Computed values

Formula  Case  Theory  Remark  ¹⁷O QCC (C_Q) [MHz]  Quadrupolar asymmetry parameter ηQ
InGaZnO₄ in the amorphous phase  O atom (neighbours Zn at 2.02 Å (which has 4 O), In at 2.11 Å (5 O), In at 2.12 Å (5 O), In at 2.27 Å (5 O); 2.54 Å from the defect) at an O vacancy (charge +2; the missing O was bonded to 3 In; nearest metals In at 2.1 Å, In at 2.2 Å, In at 2.2 Å, Zn at 3.0 Å and In at 3.2 Å)  HSE06 on r²SCAN geometries  such values missed their lab check; a learned potential made the glass  2.82  0.66